| Formula | Symmetry | Case | Functional | Remark | Result |
|---|---|---|---|---|---|
| InTe2 | P-3m1 | - | rev-vdW-DF2 | - | mean density of states in a window of roughly ±0.2 eV centred on EF 0.600 states/eV per atom; mean Fermi velocity ⟨vF⟩ 7.267 10⁵ m/s; G_VRH 15.77 GPa; modulus of elasticity (Hill average) 42.36 GPa; stiffness matrix element C11 68.42 GPa; stiffness matrix element C12 31.80 GPa |
| Ti2WMn3 | P4/mmm | - | vdW-DF-cx | - | mean density of states in a window of roughly ±0.2 eV centred on EF 0.630 states/eV per atom; electron spin polarization in an energy window around EF -27.43 %; maximum spin magnetic moment on a single atom 0.618 μB |
| PtCo3Pd3Mn | P4mm | lattice parameters set to MnFe3Co3Pt values | GGA-PBEsol | - | mean density of states in a window of roughly ±0.2 eV centred on EF 1.077 states/eV per atom; electron spin polarization in an energy window around EF -20.48 %; maximum spin magnetic moment on a single atom 3.051 μB |
| ScBN2 | P2_1/m | - | r2SCAN+rVV10 | - | mean density of states in a window of roughly ±0.2 eV centred on EF 0.269 states/eV per atom |
| IrPb6O | P-31m | - | GGA-PBEsol | - | mean density of states in a window of roughly ±0.2 eV centred on EF 0.637 states/eV per atom; G_VRH 7.36 GPa; modulus of elasticity (Hill average) 20.98 GPa; stiffness matrix element C11 69.81 GPa; stiffness matrix element C12 47.31 GPa; stiffness matrix element C13 32.92 GPa |
| Pt4S | P-421c | - | LDA+SOC | - | mean density of states in a window of roughly ±0.2 eV centred on EF 0.512 states/eV per atom |
| Ni6CoW | P4/mmm | - | HSEsol | - | mean density of states in a window of roughly ±0.2 eV centred on EF 0.272 states/eV per atom; electron spin polarization in an energy window around EF 33.69 %; maximum spin magnetic moment on a single atom 2.394 μB |
| MoSe3 | Imma | - | WC | - | mean density of states in a window of roughly ±0.2 eV centred on EF 0.658 states/eV per atom |
| Li7Cu | Cmmm | on the lattice of Ag7Cu | r2SCAN-L | - | mean density of states in a window of roughly ±0.2 eV centred on EF 0.411 states/eV per atom |
| InIr7 | Fm-3m | - | r2SCAN+rVV10 | doubtful | mean density of states in a window of roughly ±0.2 eV centred on EF 0.711 states/eV per atom |
| Al2Ru2Ce2C | C2/m | uniaxially strained by -1% along [100] | HSEsol | - | mean density of states in a window of roughly ±0.2 eV centred on EF 0.458 states/eV per atom; electron spin polarization in an energy window around EF 0.44 %; maximum spin magnetic moment on a single atom 0.940 μB |
| ZnAl2N | Cmcm | - | r²SCAN | - | mean density of states in a window of roughly ±0.2 eV centred on EF 0.185 states/eV per atom |